DFT results

crystal & space group & system & method & remark & result \\
\hline
alpha-Al2O3 & R-3c & Ir on Al's site, charge +2, spin 1, about C1 symmetry, nucleus: O with 3 Al at 1.88 to 2.04 Å and 1 Ir at 1.95 Å, 1.95 Å from the atom with the most spin & hybrid DFT (HSE06) & the sign means little, as η is near 1 & ¹⁷O quadrupole coupling constant -5.45 MHz; asymmetry parameter η 0.92 \\
monoclinic ZrO2 & P21/c & La on Zr's site next to N on O's site, charge -1, spin 1/2, on the O site with 4 Zr at a mean 2.21 Å, about C1 symmetry, nucleus: O with 3 Zr at 2.05 to 2.13 Å, 2.83 Å from the atom with the most spin & r2SCAN on HSE06 geometries & this charge is never the stable one & ¹⁷O quadrupole coupling constant -0.48 MHz; net unpaired spin inside the atomic Voronoi polyhedron 0.014 electrons \\